* platinum(IV) sulfide (PtS2) (R-3m), sulfur vacancy: r2SCAN+rVV10 with HSE06 band edges (remark: further charges may be stable) (0/-) CTL above the VBM 1.59 eV, (0/-) CTL below the CBM 0.48 eV, (-/2-) CTL above the VBM 2.00 eV, (-/2-) CTL below the CBM 0.07 eV
* cubic gallium(III) nitride, interstitial hydrogen: r2SCAN with HSE06 band edges (+/-) CTL above the VBM 2.65 eV, (+/-) CTL below the CBM 0.35 eV